First-principles data

The reaction O-H* + RuO4 → O-RuO3(OH)* at a full inhibitor layer of CF3COOH (bound by CF3COOH + OH* → C2O2F3* + H2O; 3.4 per nm²), less one molecule per cell, on amorphous SiO₂ surface with an OH density of 4.1 nm⁻² (1.45 nm² of surface per supercell) was studied in optB88-vdW//r2SCAN+rVV10 (remark: not checked against measurements; one patch of a glass that a learned potential made; the slab has a lower form), where its apparent activation energy relative to the separated reactants equals 0.72 eV, its energy barrier with respect to the adsorbed state equals 1.24 eV, its increase in TS energy caused by the inhibitor, relative to the uninhibited surface, each at its best site equals 0.18 eV and its reaction energy with the products still adsorbed, referenced to the separated reactants equals 0.57 eV.

Within rev-vdW-DF2 on r2SCAN+rVV10 geometries, the reaction Si-C + H2 → Si-H + H-C of one molecule with one Si-C bond in hydrogenated amorphous silicon carbonitride (a-SiCN:H, 39 at.% H, Si₃₆N₂₂C₂₈H₅₄ cell) (Si–C 1.92 Å, one bond taken as typical, target Si linked to 2 N and 2 C, outgoing C linked to 4 Si at 98°/106°/108° to the bond) (remark: barely checked against measurements; the glass is a bond-switching model; other bonds change too; probably about 0.2 eV too low, to judge by coupled cluster on molecules) is found to have a TS energy (relative to the isolated molecule and bare glass) of 3.42 eV and a ΔE‡ relative to the molecule's lowest minimum beside the bond of 3.56 eV.

Within rev-vdW-DF2//r2SCAN+rVV10, the reaction [S]* + HfCp(NMe2)3 → NMe2* + [S]Hf(C5H5)(NMe2)2* (HfCp(NMe2)3 = (cyclopentadienyl)tris(dimethylamido)hafnium) at a full inhibitor layer of butanethiol (bound by BuSH → C4H9* + S* + ½ H2; 2.7 per nm²) on clean W(110) surface (1.48 nm² of surface per supercell) (remark: not checked against measurements; from a constrained structure, not a true saddle) is found to have an apparent activation energy relative to the separated reactants of 1.38 eV and an energy barrier with respect to the adsorbed state of 2.19 eV.

The reaction Ru(tmm)(CO)3 → Ru(tmm)(CO)2* + CO (Ru(tmm)(CO)3 = tricarbonyl(trimethylenemethane)ruthenium) at a full inhibitor layer of dichlorodimethylsilane (bound by SiMe2Cl2 + H* → SiC2H6Cl* + HCl; 2.6 per nm²), less one molecule per cell, on a-Si₃N₄ with 4.3 NH₂/nm² and 4.3 NH/nm² (1.16 nm² of surface per supercell) was studied in optB88-vdW//r2SCAN+rVV10 (remark: not checked against measurements; an unconfirmed saddle; its edge-sharing tetrahedra may be unusually reactive; one patch of a glass that a learned potential made; the slab has a lower form), where its apparent activation energy relative to the separated reactants equals 1.01 eV, its energy barrier with respect to the adsorbed state equals 1.81 eV and its increase in TS energy caused by the inhibitor, relative to the uninhibited surface, each at its best site equals 0.30 eV.

The reaction [C5H4N]* + Hf(OtBu)4 → OtBu* + [C5H4N]Hf(OtBu)3* (Hf(OtBu)4 = tetrakis(tert-butoxo)hafnium) at a full inhibitor layer of pyridine (bound by pyridine → C5H4N* + ½ H2; 4.7 per nm²) on clean Cu(111) surface (1.48 nm² of surface per supercell) was studied in optB88-vdW//r2SCAN+rVV10 (remark: not checked against measurements; a surface atom is drawn up, over an unknown barrier; from a constrained structure, not a true saddle), where its apparent activation energy relative to the separated reactants equals 3.34 eV and its energy barrier with respect to the adsorbed state equals 4.51 eV.

Within rev-vdW-DF2//r2SCAN+rVV10, the reaction O-H* + MoCl5 → O-MoCl4* + HCl at a full inhibitor layer of butylphosphonic acid (bound by BuPO3H2 + OH* → PC4H10O3* + H2O; 5.4 per nm²) on amorphous Al₂O₃ surface with an OH density of 7.2 nm⁻² (1.11 nm² of surface per supercell) (remark: not checked against measurements; from a constrained structure, not a true saddle; one patch of a glass that a learned potential made; the reference layer relaxed to a lower form; the slab has a lower form) is found to have an apparent activation energy relative to the separated reactants of 9.15 eV, an energy barrier with respect to the adsorbed state of 9.61 eV and an increase in TS energy caused by the inhibitor, relative to the uninhibited surface, each at its best site of 10.16 eV.

The reaction [CH3O3S]* + HfCp(NMe2)3 → NMe2* + [CH3O3S]Hf(C5H5)(NMe2)2* (HfCp(NMe2)3 = (cyclopentadienyl)tris(dimethylamido)hafnium) at a full inhibitor layer of methanesulfonic acid (bound by MeSO3H + OH* → CH3SO3* + H2O; 4.2 per nm²), less one molecule per cell, on amorphous HfO₂ surface with an OH density of 6.7 nm⁻² (1.19 nm² of surface per supercell) was studied in ωB97M-V//r2SCAN+rVV10 (remark: not checked against measurements; from a constrained structure, not a true saddle; one patch of a glass that a learned potential made; the reference layer relaxed to a lower form), where its apparent activation energy relative to the separated reactants equals 0.69 eV and its energy barrier with respect to the adsorbed state equals 1.73 eV.

Within optB88-vdW//r2SCAN+rVV10, the reaction MoCl5 → MoCl4* + Cl* at a full inhibitor layer of benzotriazole (bound by benzotriazole → C6H4N3* + ½ H2; 5.0 per nm²) on clean (100)-oriented TiN surface (1.78 nm² of surface per supercell) (remark: not checked against measurements; from a constrained structure, not a true saddle) is found to have an apparent activation energy relative to the separated reactants of 3.67 eV and an increase in TS energy caused by the inhibitor, relative to the uninhibited surface, each at its best site of 8.74 eV.

Within rev-vdW-DF2//r2SCAN+rVV10, the reaction SiMe2(NMe2)2 → SiMe2(NMe2)* + NMe2* (SiMe2(NMe2)2 = bis(dimethylamino)dimethylsilane) on disordered RuO2 layer on Ru(0001), with 3.8 OH per nm² (a model of ruthenium's native oxide) (1.57 nm² cell) (remark: r2SCAN+rVV10 missed its lab check on barriers; its electronic state is in doubt; one patch of a glass that a learned potential made) is found to have an apparent activation energy relative to the separated reactants of -0.11 eV.

The reaction Si-O + NH3 → Si-NH2 + H-O of one molecule with one Si-O bond in Si₂₈B₆P₄O₇₅ model of BPSG with three B and two P for every 14 Si (one site selected for low TS energy, d(Si–O) = 1.63 Å, ∠Si–O–P = 151°, attacked Si with 4 O neighbors, leaving O with 1 P and 1 Si) was studied in PBE0-D3(BJ) on r2SCAN+rVV10 geometries (remark: barely checked against measurements; the glass is a bond-switching model; probably about 0.2 eV too low, to judge by coupled cluster on molecules), where its TS energy (relative to the isolated molecule and bare glass) equals 0.10 eV and its ΔE‡ relative to the molecule's lowest minimum beside the bond equals 0.63 eV.

The reaction [C6H5N]H* + MoO2Br2 → [C6H5N]MoO2Br* + HBr at a full inhibitor layer of aniline (bound by aniline → C6H6N* + ½ H2; 2.6 per nm²) on clean Mo(110) surface (1.54 nm² of surface per supercell) was studied in optB88-vdW//r2SCAN+rVV10 (remark: not checked against measurements), where its apparent activation energy relative to the separated reactants equals 0.39 eV, its energy barrier with respect to the adsorbed state equals 1.43 eV, its reaction energy with the products still adsorbed, referenced to the separated reactants equals -0.38 eV and its reaction energy including product desorption, relative to the separated reactants equals 0.05 eV.

The reaction Ru(EtCp)2 → C14H17Ru* + H* (by C-H scission, and then H2O leaves to the gas; Ru(EtCp)2 = bis(ethylcyclopentadienyl)ruthenium) at a full inhibitor layer of aniline (bound by aniline + OH* → C6H6N* + H2O; 4.2 per nm²), less one molecule per cell, on Cu2O(100) with 5.6 bridging OH per nm² (a model of copper's native oxide) (1.43 nm² cell) was studied in HSE06-D3(BJ)//r2SCAN+rVV10 (remark: not checked against measurements; an unconfirmed saddle), where its apparent activation energy relative to the separated reactants equals 0.58 eV, its energy barrier with respect to the adsorbed state equals 1.43 eV and its increase in TS energy caused by the inhibitor, relative to the uninhibited surface, each at its best site equals 0.13 eV.